Calculated properties

r²SCAN predicts that BaO$_{8}$RhS$_{2}$ (P$\bar{1}$) has a hole mass (at 5° from a) of 7.5 m_e and a hole mass (at 10° from the normal to the ac plane) of 44 m_e.
r²SCAN gives Ba$_{5}$F$_{2}$N$_{4}$Ta (Amm2) a hole mass (along b) of 1.7 m_e, a hole mass (along c) of 5.1 m_e and a hole mass (along a) of 42 m_e.
r²SCAN+rVV10 gives Ba5Bi3 (P63/mcm) a hole mass (in the ab plane) of 1.6 m_e and a hole mass (along c) of 4.1 m_e.
r²SCAN+rVV10 gives N$_{4}$PaSr$_{4}$ (C2/m) a hole mass (along b) of 2.7 m_e, a hole mass (at 10° from [101]) of 5.6 m_e and a hole mass (at 9° from [10−1]) of 26 m_e.
r²SCAN predicts that CuRuO(AsO4) (P-1) has a hole mass (at 9° from c) of 1.5 m_e and a hole mass (at 5° from b) of 14 m_e.
r²SCAN+U predicts that CoFeMgO$_{4}$ (P4$_{1}$22) has a hole mass (in the ab plane) of 9.9 m_e and a hole mass (along c) of 5.2 m_e.
r²SCAN+U+rVV10 gives Mn(CO3)(O2) (P1) a hole mass (at 7° from [1−10]) of 1.1 m_e and a hole mass (at 26° from [110]) of 3.2 m_e.
r²SCAN gives AgF$_{6}$RhTl (P312) a hole mass (in the ab plane) of 16 m_e and a hole mass (along c) of 34 m_e.